Calculated properties

orthorhombic B2 Cd2 O5 in Pnn2 by DFT-r2SCAN → total magnetic moment per atom 0.00 μB per atom